First-principles data

formula & symmetry & system & method & remark & result \\
\hline
Cl1 I3 In4 & Cmmm & Zn incorporated on the In sublattice (next to 1 Cl and 5 I), 1 in 16 & HSE06 & doubtful: the cells may differ in a second way, such as a distortion that only some of them made, so their differences needn't come from the stated change & calculated widest gap near the Fermi level 0.795 eV; calculated gap between filled and empty levels 0.795 eV \\
RhNbSe2Te2 & Pm & sheet, 1 layer & rev-vdW-DF2 & doubtful & ionization energy 5.25 eV \\
In2MnZr2S6 & C2/m & Cd substituting for In, 1 in 6 & r2SCAN & not the ground state & lattice constant a 6.394 Å; lattice constant b 11.13 Å; lattice constant c 7.639 Å; mean distance from the doped site to its 6 nearest neighbours 3.027 Å; change in volume per atom -1.616 % \\
Pd4 S5 Se3 & P3m1 & - & HSE06+D3(BJ) & - & volume 17.0 Å³/atom \\
Cd1 Se1 Te1 Zn1 & I2$_1$2$_1$2$_1$ & - & HSE06 & - & calculated widest gap near the Fermi level 1.661 eV; calculated gap between filled and empty levels 1.661 eV \\
Ga1 Ru1 Sc1 & P$\bar{6}$2m & neutral Ru antisite on the Ga site (next to 3 Ru and 6 Sc), 27-atom cell, from the pure elements & PET-MAD-S 1.6 (machine-learned potential) & - & defect formation energy 1.88 eV \\
Al5 Cu1 Pt1 Sr1 & Imm2 & - & r2SCAN+D3(BJ)-ATM+SOC & doubtful: it includes the strain energy of another functional's geometry & energy of formation -0.59 eV/atom \\
Mo1 Si8 Ta1 W2 & C2/m & - & HISS & - & density of states within about 0.4 eV of the Fermi level 0.159 states/eV per atom \\